DFT results

Experiment gives CaO (Fm-3m) a formation enthalpy of -635.09 kJ/mol (lime, 298 K, calorimetry). At the PBE0 level, rock salt CaO shows a formation energy of -3.0 eV per atom.

At the DFT-r2SCAN level, tetragonal Zn2AuInTe4 [I-4, #82] shows a formation energy of -0.4 eV per atom.

At the r2SCAN+rVV10 level, Ac8Sn4O3 [P4mm] shows a formation energy of -1.7 eV per atom.

According to r2SCAN+rVV10, BiSbTe3 [R3m] has a formation energy of -0.2 eV per atom.

At the DFT-HSE06 level, monoclinic Na3Li3Lu4O9 [P2/m, #10] shows a formation energy of -2.7 eV per atom.

According to DFT-r2SCAN, orthorhombic SnGe2N2 [Cmc21, #36] has a formation energy of 0.0 eV per atom.

According to DFT-r2SCAN, hexagonal SrMg3Ga2 [P6/mmm, #191] has a formation energy of -0.2 eV per atom.

According to DFT-r2SCAN, orthorhombic CsCo2As2 [Amm2, #38] has a formation energy of -0.3 eV per atom.

At the r2SCAN+rVV10 level, Be4GeTe5 [P3m1] shows a formation energy of -0.4 eV per atom.

At the DFT-r2SCAN level, tetragonal UCdPN [P4/nmm, #129] shows a formation energy of -0.9 eV per atom.

At the DFT-PBEsol level, tetragonal Ta4OsBeSi2 [I4/mcm, #140] shows a formation energy of -0.5 eV per atom.

At the DFT-r2SCAN level, orthorhombic Ca8MgNiPtCd [Imm2, #44] shows a formation energy of -0.3 eV per atom.

At the r2SCAN+rVV10 level, orthorhombic Cd2ZnAs6 [F222, #22] shows a formation energy of -0.1 eV per atom.

At the DFT-r2SCAN level, tetragonal In4GaN5 [I-4, #82] shows a formation energy of -0.2 eV per atom.

According to DFT-r2SCAN, La3Ni2C2 [I-4m2] has a formation energy of -0.3 eV per atom.

At the DFT-r2SCAN level, monoclinic Na4Ba3Ge2N6 [C2/m, #12] shows a formation energy of -0.4 eV per atom.